First-principles data

Q: What does r²SCAN+rVV10 give for single Rh atom on suspended single-layer 1T-PtSe2 with one V_Se in the top face (at the transition state for crossing the sheet)?
A: The Δz from the sheet mid-plane (positive upward) is 0.45 Å, the QB(Rh) is 0.26 e, the Hirshfeld spin moment of Rh is 0.75 μB, the total spin magnetic moment is 1 μB, the shortest Rh-Se distance is 2.38 Å and the shortest Rh-Pt distance is 2.47 Å.

Task: estimate the PBE0-D3(BJ)/SMD//B3LYP-D4 result for Zr silicate Zr-O bond cleavage by HCl (Zr(OH)3-OSi(OH)3 cluster, water as solvent) (3 additional explicit water molecules, 1 M preassociated etchant, incoming ligand binds to the metal first) (remark: this method missed its lab check; includes the metal's uptake of water; the metal may hold too few waters; forms with a further bridge, which can be much lower, were left out).
Answer: free energy of the pre-reaction complex with respect to the isolated reactants at 25 °C -64.0 kJ mol⁻¹, ΔG of TS1 for Zr-Cl bond formation at 25 °C with respect to the separate reactants -31.2 kJ mol⁻¹, free energy of intermediate 1 (bond not yet cleaved, new ligand other than water bound to the metal) at 25 °C with respect to the separated reactants -59.7 kJ mol⁻¹, free energy of the hydrogen-transfer transition state TS2 with respect to the isolated reactants at 25 °C -25.6 kJ mol⁻¹, Gibbs free energy change at 25 °C from the separated reactants to the second intermediate, with the bond intact and a new non-water ligand on the metal center -22.7 kJ mol⁻¹ and G_rel of the product complex (25 °C, reference: infinitely separated reactants) -35.4 kJ mol⁻¹

Task: estimate the HSE06 ΔSCF on r²SCAN+rVV10 geometries result for a C atom (bonded to 3 H and C; C-C 1.53 Å; one of 2 alike) of intact adsorbed Hf(NEtMe)4 on amorphous SiO2 bearing 4.1 OH groups per square nanometer (0.69 nm⁻² coverage) (remark: its lab check passed, but had no case like this; one small patch, and a learned potential made the glass; the surface is metastable, as it has a lower form; at best metastable, as a reacted form is lower).
Answer: C 1s BE (vs. E_vac of the adsorbate-free surface, one-point calibration to experiment) 290.40 eV

Q: What does HSE06 give for an O vacancy with 2 N in place of 2 O beside it near the interface of amorphous SiO2 on amorphous InGaZnO4 (0.8 Å into the amorphous InGaZnO4 from interface 1) (remark: one site in one model; one charge is only metastable; includes a wider rearrangement of the stack; an unsure charge correction; this method missed its lab check)?
A: The defect level (+4/+3) above EV of a-InGaZnO4 is 2.86 eV.

Q: What does ωB97M-V without VV10//ωB97X-D3(BJ) give for gaseous AsH(tBu) (name: (tert-butyl)hydridoarsenic)?
A: The permanent dipole moment (PDM) is 1.11 D.

Task: estimate the rev-vdW-DF2 result for N2H4* + Br* -> NH2NH* + HBr* on Mo (111) (remark: not checked against measurements).
Answer: reaction energy with each species adsorbed separately 1.34 eV

Task: estimate the ωB97M-V/SMD//B3LYP-D4 result for the reaction HF + SiH(OH)(GeH3)2 → SiF(OH)(GeH3)2 + H2 in aqueous solution (purely implicit solvation in pure water, undissociated molecules at 1 M) (remark: checked against only a few measurements; the continuum hydrates HF too weakly).
Answer: free energy of reaction ΔGr (T = 25 °C) -109.9 kJ mol⁻¹ and reaction electronic energy -106.1 kJ mol⁻¹

Q: What does HSE06 + Boltzmann transport with a constant mean free path give for tetragonal CoPdP in P4/nmm (cell and coordinates from the r²SCAN meta-GGA) (remark: not checked against measurements)?
A: The orbital magnetoresistance with the field perpendicular to the current (three-axis average, field × mean free path = 100 T nm) is 2.1 %, the orbital magnetoresistance with the field perpendicular to the current (three-axis average, field × mean free path = 1000 T nm) is 86 %, the three-axis-averaged longitudinal orbital magnetoresistance at Bλ = 100 T·nm is 1.6 % and the three-axis-averaged longitudinal orbital magnetoresistance at Bλ = 1000 T·nm is 56 %.

Q: What does HSE06 on r²SCAN geometries give for an In atom (neighbours O at 2.08, 2.08, 2.18, 2.18 and 2.25 Å; nearest metal Zn at 2.96 Å; 3.48 Å from the defect) at an O vacancy (charge +2; the missing O was bonded to 2 In and 1 Ga; nearest metals In at 2.5 Å, In at 2.6 Å, Ga at 2.6 Å, Ga at 3.2 Å and Zn at 3.2 Å) in a-InGaZnO4 obtained at a quenching rate of 3 K ps⁻¹ (remark: such values missed their lab check, which had only other elements; a learned potential made the glass)?
A: The indium-115 quadrupolar coupling C_Q is -324 MHz and the electric field gradient asymmetry parameter is 0.85.

Task: estimate the binary-encounter-Bethe (BEB) theory on Hartree-Fock orbitals with an ωB97M-V threshold result for gaseous MoCl (name: molybdenum monochloride) (remark: not checked against measurements; Hartree-Fock's electronic state may differ from DFT's).
Answer: maximum total electron-impact ionization cross section 9.20 Å² and electron energy E_max at peak ionization cross section 64 eV

Q: What does r²SCAN+rVV10 give for the reaction Si-CH3 + HCl → Si-Cl + CH4 of one molecule with one Si-CH3 bond in organosilicate glass (SiCOH) with one methyl group to three Si (modelled as Si30C10O55H30) (at one 1.84 Å bond picked for a low product, with the attacked Si bonded to 3 O and 1 C, and the leaving C to 3 H and 1 Si at angles of 111°, 111° and 111° to the bond) (remark: the glass is a bond-switching model)?
A: The zero-point energy correction to the pre-reaction complex energy (relative to the free gas and the empty glass) is 0.05 eV, the ZPE correction to the barrier measured from the separated reactants (free gas and empty glass) is 0.04 eV and the ZPE correction to the reaction energy (relative to the free gas and the empty glass, by-product removed to the gas phase) is 0.08 eV.

Task: estimate the RPBE on r²SCAN geometries result for the ISF lying in the (111) plane of cubic gold (Au) in Fm-3m (ε∥ = +2% (biaxial, in-plane, tension positive)) (remark: not checked against measurements).
Answer: fault energy per unit area 53.2 mJ/m²

Task: estimate the r2SCAN result for the (41-54) twin boundary in WC-type MoP (remark: not checked against measurements).
Answer: W_sep referenced to bulk-cut surfaces after relaxation 2.65 J/m^2 and W_sep (perfect crystal, cleaved on the boundary planes) 4.48 J/m^2

Task: estimate the transition-state theory on r²SCAN+rVV10 result for the reaction C2F3O2* + H2O → CF3COOH + OH* at a full inhibitor layer of CF3COOH (bound by CF3COOH + NH2* → C2O2F3* + NH3; 3.4 per nm²) on amorphous Si3N4 with 4.3 NH2 and 4.3 NH per nm² (1.16 nm² cell, gas at 10 Pa) (remark: this method missed its lab check on layers' densities and losses; a higher saddle may lie on the way; its edge-sharing tetrahedra may be unusually reactive; one patch of a glass that a learned potential made; the loss may only thin the layer; the slab has a lower form).
Answer: lg(r_net / s⁻¹) per site, competing pathways excluded, T = 150 °C -0.8, lg(r_net / s⁻¹) per site, competing pathways excluded, T = 250 °C -0.6, lg(r_net / s⁻¹) per site, competing pathways excluded, T = 350 °C -0.5 and lg(r_net / s⁻¹) per site, competing pathways excluded, T = 450 °C -0.4

Q: What does RPBE on rescaled r²SCAN geometries give for a free-standing (001) slab, 0.56 nm thick, of orthorhombic nickel monosilicide (NiSi) in Pnma (8 atomic planes, both surfaces ending in Si 0.59 Å above the adjacent Ni plane as cut) (remark: not checked against measurements)?
A: The energy per atom relative to the bulk crystal at 0 K is 0.450 eV/atom and the excess energy normalized by the nominal surface area at 0 K is 1.64 J/m^2.

Q: What does rev-vdW-DF2//r²SCAN+rVV10 give for the reaction GeH3* + H* → GeH2* + H2(g) (elimination from an adsorbed fragment; the group's H leaves with the other site's H) at two neighbouring atoms of a step's edge (Si-GeH3 and Si-H) on otherwise hydrogen-terminated Si(001) 2x1 surface with non-rebonded SB-type steps (4.73 nm² surface cell) (remark: not checked against measurements; other bonds change too; the path's product lies well above the lowest)?
A: The reaction energy ΔEr to the isolated products is 2.12 eV, the ΔE(ads. products), pre-desorption reaction energy is 2.06 eV and the E_des of the gaseous product is 0.06 eV.

Task: estimate the PBEsol result for Ag_2 cluster adsorbed on Ru(0001) (lowest-energy geometry found, no chemical reaction with the support) (remark: the same calculation in r2SCAN+rVV10 missed its lab check).
Answer: −E_form per atom of the adsorbed cluster, relative to isolated adatoms (positive = stable) 0.06 eV, E_detach (one atom to an isolated adatom) 0.12 eV, excess energy per atom relative to the bulk metal 0.07 eV and Eb/n relative to isolated gas-phase atoms (positive = bound) 3.02 eV

Task: estimate the HSE06-D3//r²SCAN+rVV10 result for iPrCpH adsorbed on hydroxylated α-Al2O3(0001), with 15.3 bridging OH per nm² (coverage 0.73 per nm², intact) (remark: not checked against measurements).
Answer: adsorption energy, negative when adsorption is favourable -0.88 eV

Task: estimate the RPBE result for the bcc Mo(110) / Rh2Si-terminated MnP-type RhSi(101) junction (bottom layer named first, 8:2 surface-cell coincidence, residual strain ≤ 2.7%, close-packed rows at 4° to those of the preceding crystal) (remark: the same calculation in r2SCAN missed its lab check; an idealized interface).
Answer: adhesion work of RhSi atop Mo 3.24 J/m^2

Task: estimate the r²SCAN ΔSCF on r²SCAN+rVV10 geometries result for a C atom (bonded to 2 H, C and Al; one of 3 alike) of gaseous triethylaluminium (AlEt3) (gas phase, single molecule) (remark: its lab check passed, but lacked some of these elements).
Answer: C 1s XPS binding energy on the vacuum scale with single-line experimental calibration 289.36 eV, C 1s binding energy shift relative to C bonded to 4 H in gas-phase CH4 -1.48 eV, initial-state term of ΔEB(C 1s) relative to C attached to 4 H in CH4 gas -0.29 eV and final-state component ΔE_final of the C 1s shift from C bonded to 4 H in CH4 gas -1.19 eV

Q: What does RPBE//rev-vdW-DF2 give for Al(CH2CHCH2)(N(CH3)2)* → Al(CH2CHCH2)* + N(CH3)2* on Al/Co-terminated CoAl(110)?
A: The activation barrier relative to the adsorbed reactant is 0.88 eV.

Q: What does r²SCAN+rVV10 give for SiF2 on an initially clean (110) surface of RuAl (non-dissociative adsorption, θ = 1.00 nm⁻²)?
A: The adsorbate charge state from Bader charge analysis (net charge, electron gain negative) is 0.19 e and the change in work function on adsorption (ΔΦ) is 0.60 eV.

Q: What does r2SCAN give for the monoclinic β polymorph of Ga2O3 (C2/m) with Ga-site Lu doping (site fraction 8.33%, dopant density 3.2×10²¹/cm³) (ordered neutral dopants, site CN = 6 (O neighbors), undoped-host lattice (r2SCAN), w/o SOC) (remark: the same calculation in HSE06 missed its lab check)?
A: The calculated shift in bandgap energy from the undoped to the doped crystal (host-like band edges) is 0.304 eV.

Q: What does DD-r²SCAN give for a P-for-O substitution in baddeleyite-type hafnium(IV) oxide (on O bonded to 3 Hf at 2.08 Å on average, magnetization 1 μB per cell at charge +6 and 0 μB per cell at charge +5, not the lowest-energy form at charge +5) (remark: it has rearranged away from the named sites; one charge is never the lowest (negative U); an unsure charge correction; such values missed their lab check)?
A: The reorganisation energy λ for q = +6, starting at the q = +5 equilibrium geometry is 2.24 eV and the reorganisation energy λ for q = +5, starting at the q = +6 equilibrium geometry is 2.30 eV.